Q: What does r²SCAN give for Ti4B4CN in R-3m, No. 166?
A: The E_form is -1.21 eV per atom.

Task: estimate the r²SCAN result for Heusler Co2TaGa.
Answer: modulus of rigidity 107 GPa and tensile modulus 276 GPa